## MoPtNi (space group Imm2), (100) surface, 5.4 Å film
PET-OMat-S (machine-learned potential) results
specific surface energy: 2.3 J/m2

## CdZnSSe (space group P3m1, trigonal), (11-20) face, thickness t = 4.0 Å
PBEsol results
specific surface energy: 0.3 J/m2

## TiSi (space group Cmmm, orthorhombic), (100) face, thickness t = 16.3 Å
PBEsol results
specific surface energy: 1.7 J/m2

## rock-salt TaC, (110) face, thickness t = 6.3 Å
PBE results
specific surface energy: 3.2 J/m2
lab value: TaC (phase not stated): mean surface energy 1.29 J/m² (1373 K)